{"formula": "tetragonal Bi1 Co2 Ga1 Nb2", "sg": "I-42d, No. 122", "case": "neutral niobium vacancy, 24-atom supercell", "xc": "optB88-vdW", "largest local magnetic moment (spin contribution) [Bohr magnetons]": 0.303}
{"formula": "Sn2Si7C", "sg": "R3m", "xc": "DFT-LDA", "formation energy [eV per atom]": 0.25}
{"formula": "triclinic Cu4 Ge4 Ta5", "sg": "P-1, No. 2", "case": "neutral tantalum antisite on the copper site, 26-atom supercell", "xc": "HSE", "electronic density of states near the Fermi level (within about 0.4 eV) [states/eV per atom]": 0.277}
{"formula": "orthorhombic Ag4 Ba2 In1 Sn3", "sg": "C222, No. 21", "xc": "r²SCAN", "a-axis length [Å]": 6.822, "b lattice parameter [Å]": 6.838, "lattice parameter c [Å]": 11.50}